a-InGaZnO₄ at a low density of 4.75 g/cm³, In atom (neighbours O at 2.07, 2.10, 2.11, 2.12 and 2.24 Å; nearest metal Ga at 2.84 Å; 5.09 Å from the defect) at an O vacancy (charge +1; the missing O was bonded to 1 In and 2 Ga; nearest metals In at 1.8 Å, Ga at 1.8 Å, Ga at 2.8 Å, Ga at 3.2 Å and Zn at 3.6 Å)
functional: HSE06 on r²SCAN geometries
remark: not checked against measurements; a learned potential made the glass; this method's Ga and In couplings were 30 to 70% too small in two measured radicals; the isotropic part lacks core polarization; this form is never the stable one in HSE06
a_iso(¹¹⁵In): 204 MHz
smallest-magnitude principal value of the ¹¹⁵In hyperfine tensor: 197 MHz
¹¹⁵In hyperfine interaction along the principal axis of second-strongest coupling: 198 MHz
principal hyperfine parameter Aii of ¹¹⁵In (largest in magnitude): 217 MHz

clean tungsten (110) surface, reaction Mo(NtBu)2(NMe2)2 → Mo(NtBu)2(NMe2)* + NMe2* (Mo(NtBu)2(NMe2)2 = bis(tert-butylimido)bis(dimethylamido)molybdenum), 1.48 nm² surface unit cell
functional: rev-vdW-DF2//r²SCAN+rVV10
remark: r2SCAN+rVV10 missed its lab check on barriers; a higher saddle may lie on the way; the saddle may be that of another motion
ETS − EIS, with the adsorbed state as initial state (IS): 0.08 eV
TS energy relative to separated reactants: -4.75 eV

the gas-phase dissociation NBr3 → NBr2 + Br
functional: B2GP-PLYP-D3(BJ)//ωB97X-D3(BJ)
remark: not checked against measurements
bond cleavage energy at 0 K: 1.17 eV

wurtzite GaN doped with 4.17% B on the cation sites, (0001) film, in-plane biaxial strain 0%, a single quasi-random Ga₄₆B₂N₄₈ configuration
functional: DFT-LDA
remark: the same calculation in r2SCAN+rVV10 missed its lab check
ε∞,⊥: 5.64
high-frequency dielectric constant parallel to the c axis: 5.82

MFM capacitor at V = 0 (film: Pca21 Hf₀.₅Zr₀.₅O₂ (001), both electrodes: Mo (110)), 8 cation planes thick, ordered alloy, bcc Mo strained to fit the film, abrupt single-domain model, polarization counted from cubic fluorite, polarized from bottom to top, with one O vacancy between cation planes 2 and 3 from the bottom, on a site that is threefold in the bulk, one per 79 Å², neutral cell, planes counted from the interface that the polarization points away from
functional: r²SCAN+rVV10
remark: not checked against measurements
change in band position relative to the Fermi level in cation plane 1 on introducing the defect: -0.20 eV
change in band position relative to the Fermi level in cation plane 2 on introducing the defect: -0.54 eV
change in band position relative to the Fermi level in cation plane 3 on introducing the defect: -0.52 eV
change in band position relative to the Fermi level in cation plane 4 on introducing the defect: -0.40 eV
change in band position relative to the Fermi level in cation plane 5 on introducing the defect: -0.28 eV
change in band position relative to the Fermi level in cation plane 6 on introducing the defect: -0.20 eV

regular Hf-O bond near the interface of monoclinic HfO2(001) on amorphous SiO2, 0.3 Å into the monoclinic HfO2 from interface 1, total charge 0, reaction: Hf-O + H2O → Hf-OH + H-O
functional: HSE06 + transition-state theory with a kT/h prefactor
remark: one path at one site in one model; not checked against measurements
decadic logarithm of the forward rate constant in 1/s, corrected for zero-point energy, at 125 °C: -4.1
decadic logarithm of the forward rate constant in 1/s, corrected for zero-point energy, at 400 °C: 3.1
log10 kr (s⁻¹, ZPE-corrected, T = 125 °C): 2.9
log10 kr (s⁻¹, ZPE-corrected, T = 400 °C): 7.2

Mo-site Ir in free-standing 2H-MoS₂ single layer
functional: HSE06 hybrid DFT
remark: such values missed their lab check
trap level Et − Ev (0/-): 1.76 eV
trap depth Ec − Et (0/-): 0.46 eV
(0/-1) charge transition level relative to the vacuum level: -4.62 eV

In-Ga-Zn oxide (amorphous, 4:1:1 metal atomic ratio), O atom (bonded to 2 In and 1 Ga; 3.05 Å from the defect) at an O vacancy (charge +2; the missing O was bonded to 2 In and 1 Ga; nearest metals In at 2.1 Å, In at 2.2 Å, Ga at 2.2 Å, In at 3.2 Å and In at 3.9 Å)
functional: LAK on r²SCAN geometries
remark: such values missed their lab check; a learned potential made the glass
NQCC C_Q for ¹⁷O: -4.53 MHz

cyclo[C(C(C)(CH₂))CH(O)CC(C)CHCH]/Ru(0001) adsorption system
functional: optB88-vdW//rev-vdW-DF2
remark: the same calculation in rev-vdW-DF2 missed its lab check
energy of formation from CH₄(g), H₂O(g) and H₂(g): 11.38 eV

CH₃OH(ads) → CH₃(ads) + OH(ads) on PtSi(011) with Si termination, axes b < a < c
functional: optB88-vdW//rev-vdW-DF2
remark: not checked against measurements
energy change of the surface reaction, each species adsorbed on its own: -2.43 eV

4H-SiC (P63mc), interstitial Au, net spin 1 μB at charge +2 and 0 μB at charge +1, in a metastable form at charge +1
functional: DD-r²SCAN
remark: such barriers missed their lab check, and real ones can be far lower
Marcus barrier for valence-band hole capture by the +1 charge state: 0.08 eV

V_O defect in a stack of a-Al₂O₃ sandwiched between TaN(001) electrodes, with added O at an areal density of 4.8 nm⁻², distance to the outermost electrode plane 2.0 Å, interface 1, neighbours: 2 Al, 1 Ta, sheet density 8.0×10¹³ cm⁻²
functional: LAK
remark: one site in one model; includes another atom's leaving its site
Bader charge transfer from defect to electrode, in electrons gained by the electrode: 0.92